At the HSE level, AlAsIn3P2Sb (space group Ima2) shows a longest Al–X distance (X = first-shell neighbor) of 2.633 angstrom. At the PET-MAD-S 1.6 (machine-learned potential) level, HgLiRbTe2 (space group I-4m2) shows a K_0 of 19 GPa. According to vdW-DF3-opt2, In5Ti4Zn (space group P4/mmm) has a DOS near E_F (about ±0.2 eV) of 0.827 states/eV per atom. At the SevenNet-0 (machine-learned potential) level, AlMoNiTa (space group F-43m) (+1.5% uniaxial strain along [001]) shows an average volume per atom of 14.9 Å3/atom. At the r²SCAN level, Al2NbO8Ta (space group P-1) shows an average volume per atom of 10.0 Å3/atom. According to HSE, Cl6MgZn2 (space group C2/m) (remark: doubtful: it includes the strain energy of another functional's geometry) has a formation energy per atom of -1.50 eV atom⁻¹. According to GGA-PBEsol, Al5Co2Ir2Pt (space group C2/m) has a DOS near E_F (about ±0.2 eV) of 0.316 states/eV per atom. At the LDA+SOC level, Cu2MnPt (space group P4/mmm) (at 2.5 GPa) shows a magnetic moment per atom of 1.11 Bohr magnetons per atom.